{"formula": "Sc3Pt2Mg", "sg": "P4/mmm, #123", "xc": "MACE-MPA-0 (machine-learned potential)", "lowest optical-branch frequency at the BZ center (negative for an imaginary mode) [1/cm]": 59.20}
{"formula": "WCo", "sg": "Pmma, #51", "case": "biaxial ε∥ = -0.75%, (001) plane", "xc": "DFT (PBEsol)", "lowest optical-branch frequency at the BZ center (negative for an imaginary mode) [1/cm]": 70.78}
{"formula": "NaBeSb", "sg": "P-6m2, #187", "xc": "DFT (r2SCAN)", "lowest optical-branch frequency at the BZ center (negative for an imaginary mode) [1/cm]": 104.0}
{"formula": "Al5N2P3", "sg": "R3m, #160", "xc": "DFT (r2SCAN)", "lowest optical-branch frequency at the BZ center (negative for an imaginary mode) [1/cm]": 79.34}
{"formula": "ordered Sn0.2Ge0.8", "sg": "R3m, #160", "case": "under uniaxial strain of +0.8% in the [0001] direction", "xc": "DFT (PBEsol)", "lowest optical-branch frequency at the BZ center (negative for an imaginary mode) [1/cm]": 36.50}
{"formula": "CdO", "sg": "I4/m, #87", "case": "+3.6% strain along [100], no Poisson relaxation", "xc": "PET-OMAD-S (machine-learned potential)", "lowest optical-branch frequency at the BZ center (negative for an imaginary mode) [1/cm]": 44.58}
{"formula": "Ge2N2O", "sg": "Cmc2_1, #36", "case": "under uniaxial strain of +3% in the [010] direction", "xc": "DFT (PBEsol)", "lowest optical-branch frequency at the BZ center (negative for an imaginary mode) [1/cm]": 136.8, "average ε∞": 4.159, "long-wavelength refractive index n∞ averaged over polarisation directions": 2.039, "experimental value": "Ge2N2O (phase not stated): refractive index 1.8 (film, GeO2 layer nitrided by long ammonia anneal)"}
{"formula": "CuSiAsS", "sg": "R3m, #160", "xc": "PET-OMAD-S (machine-learned potential)", "lowest optical-branch frequency at the BZ center (negative for an imaginary mode) [1/cm]": 66.01, "orientation-averaged phonon thermal conductivity at room temperature [W m⁻¹ K⁻¹]": 13.16, "phonon thermal conductivity κph in the plane normal to c at room temperature [W m⁻¹ K⁻¹]": 14.46, "c-axis lattice thermal conductivity at room temperature [W m⁻¹ K⁻¹]": 10.56, "directionally averaged lattice thermal conductivity at room temperature without isotope scattering [W m⁻¹ K⁻¹]": 13.32}
{"formula": "Pd2Au2Zn", "sg": "I4/mmm", "xc": "hybrid DFT (HSE06)", "lowest optical-branch frequency at the BZ center (negative for an imaginary mode) [1/cm]": 69.67}
{"formula": "Bi3AsSe6", "sg": "R3m, #160", "case": "+2% biaxial strain in (0001), no Poisson relaxation", "xc": "rVV10", "lowest optical-branch frequency at the BZ center (negative for an imaginary mode) [1/cm]": -42.43}
{"formula": "PbSi4C", "sg": "Imm2", "case": "-3.6% uniaxial strain along [010]", "xc": "DFT (r2SCAN)", "lowest optical-branch frequency at the BZ center (negative for an imaginary mode) [1/cm]": 71.14}
{"formula": "ZrGa2Al", "sg": "P4/mmm, #123", "xc": "DFT (PBEsol)", "lowest optical-branch frequency at the BZ center (negative for an imaginary mode) [1/cm]": 120.4, "phonon-limited basal-plane resistivity at room temperature [μΩ cm]": 12.14, "300 K lattice-scattering resistivity along c [μΩ cm]": 13.56, "electron-phonon coupling constant λ": 0.550, "electron mean free path λ (300 K) [nm]": 7.525}
{"formula": "Zr2As", "sg": "I4/mmm, #139", "xc": "SOGGA11", "lowest optical-branch frequency at the BZ center (negative for an imaginary mode) [1/cm]": 88.99}
{"formula": "La6Al2O", "sg": "Fm-3m, #225", "case": "+1.5% strain along [110], no Poisson relaxation", "xc": "DFT (PBEsol)", "lowest optical-branch frequency at the BZ center (negative for an imaginary mode) [1/cm]": 10.78}
{"formula": "ordered Al1.5Ga0.5O3", "sg": "Pc, #7", "case": "under uniaxial strain of +2% in the [010] direction", "xc": "DFT (r2SCAN)", "lowest optical-branch frequency at the BZ center (negative for an imaginary mode) [1/cm]": 165.2, "average ε∞": 3.448, "long-wavelength refractive index n∞ averaged over polarisation directions": 1.857}
{"formula": "ordered Si0.5Ge0.125Sn0.375", "sg": "Pmm2, #25", "xc": "DFT (r2SCAN)", "lowest optical-branch frequency at the BZ center (negative for an imaginary mode) [1/cm]": 68.89}
{"formula": "NaMgAu2In2", "sg": "P-3m1, #164", "xc": "PET-MAD-S 1.6 (machine-learned potential)", "lowest optical-branch frequency at the BZ center (negative for an imaginary mode) [1/cm]": 39.75}
{"formula": "Al2PAs", "sg": "P-4m2", "case": "at 4 GPa", "xc": "DFT (PBEsol)", "lowest optical-branch frequency at the BZ center (negative for an imaginary mode) [1/cm]": 101.9, "orientation-averaged phonon thermal conductivity at room temperature [W m⁻¹ K⁻¹]": 47.81, "phonon thermal conductivity κph in the plane normal to c at room temperature [W m⁻¹ K⁻¹]": 49.34, "c-axis lattice thermal conductivity at room temperature [W m⁻¹ K⁻¹]": 44.76, "directionally averaged lattice thermal conductivity at room temperature without isotope scattering [W m⁻¹ K⁻¹]": 47.81}
{"formula": "TiSe", "sg": "P6_3/mmc, #194", "case": "under uniaxial strain of +1% in the [0001] direction", "xc": "DFT (LDA)", "lowest optical-branch frequency at the BZ center (negative for an imaginary mode) [1/cm]": 175.6}
{"formula": "Ba2CaZnC4O12", "sg": "Pm", "xc": "SevenNet-l3i5+D3(BJ) (machine-learned potential)", "lowest optical-branch frequency at the BZ center (negative for an imaginary mode) [1/cm]": -62.46}
{"formula": "CaZnIn5", "sg": "P4/mmm, #123", "xc": "DFT (PBEsol)", "lowest optical-branch frequency at the BZ center (negative for an imaginary mode) [1/cm]": 48.34, "phonon-limited basal-plane resistivity at room temperature [μΩ cm]": 12.64, "300 K lattice-scattering resistivity along c [μΩ cm]": 16.90, "electron-phonon coupling constant λ": 0.580, "electron mean free path λ (300 K) [nm]": 8.817}
{"formula": "Sr2GeTe2F2", "sg": "P-4m2, #115", "xc": "hybrid DFT (HSE06)", "lowest optical-branch frequency at the BZ center (negative for an imaginary mode) [1/cm]": 31.42}
{"formula": "InS", "sg": "P-6m2, #187", "xc": "r²SCAN+D3(BJ)", "lowest optical-branch frequency at the BZ center (negative for an imaginary mode) [1/cm]": 21.16, "orientation-averaged phonon thermal conductivity at room temperature [W m⁻¹ K⁻¹]": 10.99, "phonon thermal conductivity κph in the plane normal to c at room temperature [W m⁻¹ K⁻¹]": 15.66, "directionally averaged lattice thermal conductivity at room temperature without isotope scattering [W m⁻¹ K⁻¹]": 11.08}
{"formula": "Ti5Co", "sg": "P4/mmm, #123", "xc": "DFT (r2SCAN)", "lowest optical-branch frequency at the BZ center (negative for an imaginary mode) [1/cm]": 109.4}